Simulation summary

delafossite PtCoO2, under biaxial strain of +3% in the (10-10) plane | OFR2 | volume per atom 10.5 Å^3/atom